First-principles data

Calculations on the (0001) facet of GeSi (No. 166) (12.9 Å layer with hydrogen surface passivation) with PBE0@PBE yield an ionization energy of 5.27 eV.